Computed values

monoclinic PtAg₄Au (C2/m, #12) by DFT (r2SCAN) → electrons per atom (filled shells, Pt 5d) 9.3, band centre from the Fermi level (filled shells, Pt 5d) -2.28 eV, electrons per atom (filled shells, Ag 4d) 9.9, band centre from the Fermi level (filled shells, Ag 4d) -4.58 eV, electrons per atom (filled shells, Au 5d) 9.8, band centre from the Fermi level (filled shells, Au 5d) -4.29 eV
orthorhombic ZrMnIr (Imma, #74) by DFT (r2SCAN) → bulk modulus 181 GPa
orthorhombic Cu₂Au₅Si (Cmcm, #63) by DFT (r2SCAN) → field gradient Vzz (Cu) 1.31 ×10²¹ V/m², field gradient's asymmetry (Cu) 0.72, quadrupole coupling size (Cu) 6.98 MHz, highest NQR line (Cu) 3.78 MHz, field gradient Vzz (Si) -1.43 ×10²¹ V/m², field gradient's asymmetry (Si) 0.70
cubic plutonium bismuthide (Fm3̄m, #225) by r2SCAN+rVV10 → wavelength (dip in reflectance) 510 nm, reflectance (dip in reflectance) 33 %
hexagonal Mg₂Ni₃Ir (P6₃/mmc, #194) by DFT (r2SCAN) → permittivity at 633 nm (ε1) -5.7, permittivity at 633 nm (ε2) 24
monoclinic KSbPo₂ (C2/c, #15) by r2SCAN+rVV10 → electrons per atom (filled shells, K 3p) 6.0, band centre from the valence band top (filled shells, K 3p) -13.85 eV, electrons per atom (filled shells, Sb 5s) 1.9, band centre from the valence band top (filled shells, Sb 5s) -8.57 eV, electrons per atom (filled shells, Sb 5p) 2.9, band centre from the valence band top (filled shells, Sb 5p) -2.74 eV
rhombohedral Hf₂NbFe₈Al (R3m, #160) by DFT (r2SCAN) → net moment 1.26 μB per atom
monoclinic Y₆Au₂Se₃S (C2/m, #12) by DFT (r2SCAN) → colour CIELAB (L*) 68, colour CIELAB (a*) 1, colour CIELAB (b*) 12, colour CIELAB (C*) 12
monoclinic Hf₂Ta₄Ga₃C₃ (C2/c, #15) by DFT (r2SCAN) → states at the Fermi level per eV per atom of its element (Hf 5d) 0.32, states at the Fermi level per eV per atom of its element (Ta 5d) 0.44, states at the Fermi level per eV per atom of its element (Ga 4s) 0.010, states at the Fermi level per eV per atom of its element (Ga 4p) 0.13, states at the Fermi level per eV per atom of its element (C 2p) 0.055
orthorhombic K₂BO₂(OH) (Pnma, #62) by DFT (r2SCAN) → nearest neighbours (H–O) 1.01 Å, nearest neighbours (B–O) 1.35 Å, nearest neighbours (K–O) 2.59 Å
tetragonal SrOs₂F₁₁ (I4/mcm, #140) by r2SCAN shifted to the HSE06 gap → refractive index at long wavelengths 2.47, electronic permittivity 6.12, refractive index at 589 nm 1.50, birefringence at long wavelengths 1.170, birefringence at 589 nm 0.245, onset of direct absorption at 1 per μm 0.64 eV
orthorhombic LiTl₂CoF₆ (Immm, #71) by r2SCAN+U → field gradient Vzz (Co) 22.4 ×10²¹ V/m², field gradient's asymmetry (Co) 0.11, quadrupole coupling size (Co) 227 MHz, highest NQR line (Co) 48.6 MHz
orthorhombic Ba₄Al₃Sn (Pmm2, #25) by DFT (r2SCAN) → nearest neighbours (Al–Al) 2.67 Å, nearest neighbours (Al–Sn) 2.84 Å, nearest neighbours (Ba–Al) 3.58 Å, nearest neighbours (Ba–Sn) 3.63 Å
Tl4NpSe4 (C2/m) by r2SCAN+rVV10 → magnetisation 0.13 T
orthorhombic Y₃BC₃ (Cmcm, #63) by DFT (r2SCAN) → unscreened plasma energy of free electrons 1.52 eV, lowest plasmon 13.61 eV, sunlight absorbed by an opaque piece 66 %, daylight through a 10 nm film 49 %, width of hyperbolic range 0.00 eV, mean interband ε2 from 800 to 2500 nm 8.4
BaMg3Rh2 (Cmcm) by DFT (r2SCAN) → field gradient Vzz (Ba) -12.5 ×10²¹ V/m², field gradient's asymmetry (Ba) 0.37, quadrupole coupling size (Ba) 71.6 MHz, highest NQR line (Ba) 36.6 MHz, field gradient Vzz (Rh) -12.3 ×10²¹ V/m², field gradient's asymmetry (Rh) 0.26
monoclinic CsPuGeSe₃ (P2₁/m, #11) by r2SCAN+rVV10 → nearest neighbours (Ge–Se) 2.44 Å, nearest neighbours (Pu–Se) 2.89 Å, nearest neighbours (Cs–Se) 3.60 Å
hexagonal MgRhGa (P6̄2m, #189) by DFT (r2SCAN) → energy of formation -0.53 eV per atom
Ac6CrGe2S14 (P1) by r2SCAN+rVV10 → energy of formation -1.93 eV per atom
triclinic C₉H₁₄F₅PSe (P1̄, #2) by hybrid DFT (HSE06) → calculated band gap 3.94 eV
type-II clathrate Si (Fd-3m) by hybrid DFT (HSE06) → calculated band gap 1.98 eV [experiment: Si (adamantine, Fd-3m): band gap = 1.12 eV (300 K)]
cubic Rb₂HgNiF₆ (Fm3̄m, #225) by r2SCAN+U → mean Bader charge (Rb) 0.91 e, mean Bader charge (Hg) 1.32 e, mean Bader charge (Ni) 1.50 e, mean Bader charge (F) -0.77 e
Sr2CuHfS5 (Cmc21) by DFT (r2SCAN) → plasma frequency 1.73 eV, rms Fermi velocity 2.77 ×10⁵ m/s, resistivity times mean free path 47.4 ×10⁻¹⁶ Ω m², lowest plasma frequency 0.41 eV, highest plasma frequency 2.54 eV, resistivity times mean free path along best axis 22.8 ×10⁻¹⁶ Ω m²
Cu2NiSn (Pmmn) by DFT (r2SCAN) → width of hyperbolic range 0.00 eV, mean interband ε2 from 800 to 2500 nm 26
monoclinic C₁₂H₈B₂Br₂O₂ (P2₁/c, #14) by r2SCAN+rVV10 → distance to the next valence band 0.00 eV
SrRhAs (I41md) by DFT (r2SCAN) → volume 22.7 Å³ per atom
triclinic C₂₈H₃₄CoN₄O₁₂ (P1̄, #2) by r2SCAN+rVV10 → nearest neighbours (Co–O) 2.07 Å
orthorhombic La₇GdO₁₂ (I2₁2₁2₁, #24) by DFT (r2SCAN) → bulk modulus 121 GPa
hexagonal Fe₂BP₃O₁₂ (P6₃/m, #176) by r2SCAN+U shifted to the HSE06 gap → refractive index at 589 nm (across c) 1.77, refractive index at 589 nm (along c) 1.79
rhombohedral CuTi₂S₄ by DFT (r2SCAN) → nearest neighbours (Cu–S) 2.22 Å, nearest neighbours (Ti–S) 2.43 Å
monoclinic C₁₀H₈CaO₁₁Zn (P2/c, #13) by r2SCAN+rVV10 → density 2.28 g/cm³
monoclinic CaMgSn (P2₁/m, #11) by DFT (r2SCAN) → mean Bader charge (Ca) 1.36 e, mean Bader charge (Mg) 1.42 e, mean Bader charge (Sn) -2.78 e